At the HSE06 level, RuAlTi (Pmmm) (superlattice with 1/1 periodicity) shows a mean atomic volume of 14 Å³/atom.

According to vdW-DF-cx, PtGaNb3Ta3 (R3) (superlattice with 1/1 periodicity) has a DOS near E_F (about ±0.4 eV) of 1.142 states/eV per atom.